First-principles data

r2SCAN+rVV10 predicts that a single Ti adatom on θ-TaN(0001), with a full layer of NH in the places of the next N (remark: this method missed its lab check on barriers; it has partly or wholly broken a bond of the surface; the program warned about an electronic state; the slab's magnetism may be an artefact; an idealized termination) has a hopping barrier along the easiest diffusion direction of 1.754 eV.